DFT results

* monoclinic Ag₂ScSbS₄ [P2/m]: PBEsol (remark: without LO-TO splitting) highest optical phonon frequency at Γ 272 1/cm
* CsTcF6 [R-3m], -1.5% biaxial strain in the (0001) plane: PBEsol cell volume per atom 18 Å^3/atom
* Al8Ge [I4/mmm]: HSE06 cell volume per atom 17 Å^3/atom
* tetragonal Ga₂BP₂As [I4̄m2], constrained to the Al₂BP₂As lattice: PBEsol isotropic shear modulus μ (Hill approximation) 60.40 GPa, modulus of elasticity (Hill average) 148.7 GPa, single-crystal elastic constant C11 181.5 GPa, single-crystal elastic constant C12 31.44 GPa, single-crystal elastic constant C13 57.65 GPa
* orthorhombic VMo₃Se₈ [Pmm2]: r²SCAN+rVV10 volumetric mass density 6.571 g/cc, average nearest-neighbor distance ⟨dNN⟩ 2.507 Å, cell length a 3.309 Å, unit-cell parameter b 12.90 Å, unit-cell parameter c 5.744 Å, average distance from the Se site to its 3 nearest neighbors 2.514 Å
* tetragonal Pb₄SSeTe₂ [P4mm]: HSE06 calculated E_gap 0.8 eV
* In4S2Se3Te [Pm]: PET-OMAD-S+D3(BJ) (machine-learned potential) formation enthalpy -0.5 eV atom⁻¹
* tetragonal CoCr₈ [I4/mmm]: MS0 DOS near EF (about ±0.2 eV) 0.782 states/eV per atom, degree of spin polarisation around EF 5.67 %, max. atomic spin moment ms 1.502 μ_B
* hexagonal GaCuU [P6₃/mmc]: PBEsol+SOC DOS near EF (about ±0.2 eV) 1.460 states/eV per atom, max. atomic spin moment ms 2.056 μ_B, maximum absolute local orbital moment 0.867 μ_B
* monoclinic Al₂GaInP₂SbAs [Cm]: r²SCAN cell length a 15.22 Å, unit-cell parameter b 4.068 Å, unit-cell parameter c 7.085 Å, volumetric mass density 4.245 g/cc, average nearest-neighbor distance ⟨dNN⟩ 2.468 Å, interaxial angle β in the conventional cell 117.6 °
* tetragonal Sc₂Cu₂YTe₂O₄ [I4/mmm]: SG4 DOS near EF (about ±0.4 eV) 0.137 states/eV per atom
* tetragonal PtPdLaGe₂ [I4̄m2], constrained to the CaPdPtGe₂ lattice: r²SCAN average nearest-neighbor distance ⟨dNN⟩ 2.658 Å, average distance from the La site to its 16 nearest neighbors 3.307 Å
* trigonal SnSi₅CGe₅ [P3m1]: LDA calculated E_gap 0.0 eV
* orthorhombic Ni₅PtFeMn [Amm2]: HSE06 net magnetic moment μ 1.4 μ_B/atom
* hexagonal CuBa₂LiP₂ [P6̄m2]: GW (G₀W₀@HSE06) calculated min. direct gap 1.305 eV
* rhombohedral Ir₂Co₇Y₃ [R3̄m]: PBEsol cell volume per atom 14 Å^3/atom